DFT results

Compound  Space group  Case  Theory  Theoretical minimum vertical band gap [eV]
Sn₂ZnMgO₆  Pm  uniaxial strain ∥ [010]: +0.5%  vdW-DF  0.606